An O atom (bonded to 1 In, 1 Ga and 1 Zn; 3.50 Å from the defect) at interstitial H (charge +1; as a hydroxyl; nearest metals Ga at 2.3 Å, In at 2.8 Å, In at 2.9 Å, In at 3.2 Å and In at 3.3 Å) in amorphous InGaZnO4 of low density (5.53 g/cm³) was studied in r2SCAN (remark: such values missed their lab check; a learned potential made the glass), where its quadrupole coupling C_Q of ¹⁷O equals 5.76 MHz and its field-gradient asymmetry η equals 0.36.

An O atom (bonded to 4 In; 3.17 Å from the defect) at an O vacancy (charge +2; the missing O was bonded to 3 In and 1 Ga; nearest metals In at 2.1 Å, Ga at 2.1 Å, In at 2.4 Å, In at 2.7 Å and Ga at 3.1 Å) in amorphous In-Ga-O with In:Ga = 2:1 was studied in HSE06 on r2SCAN geometries (remark: such values missed their lab check; a learned potential made the glass), where its quadrupole coupling C_Q of ¹⁷O equals 2.10 MHz.

Within r2SCAN, an O atom (bonded to 3 In; 3.58 Å from the defect) at an O vacancy holding one H (charge -1; as H on metal; the missing O was bonded to 1 In, 1 Ga and 1 Zn; nearest metals In at 2.2 Å, In at 2.6 Å, Ga at 3.3 Å, Zn at 3.6 Å and Ga at 3.8 Å) in amorphous In-Ga-Zn oxide (In:Ga:Zn = 2:1:1) (remark: such values missed their lab check; a learned potential made the glass; it may ionize in a larger cell; metals trap two of the electrons, and in HSE06 such forms are almost never as stable as charge +1; includes a lasting rearrangement of the glass) is found to have a quadrupole coupling C_Q of ¹⁷O of 5.93 MHz and a field-gradient asymmetry η of 0.03.

Within LAK on r2SCAN geometries, an O atom (bonded to 1 In and 3 Zn at 1.89 to 2.26 Å) in amorphous In-Zn oxide (In:Zn = 1:1) (defect-free, quenched sample 4) (remark: such values missed their lab check; a learned potential made the glass) is found to have a quadrupole coupling C_Q of ¹⁷O of -2.17 MHz.